First-principles data

| crystal | space group | method | hole effective mass m_h* harmonically averaged over directions [m₀] |
|---|---|---|---|
| Mg3B2S6 | Pnnm | PBE+D3 | 1.215 |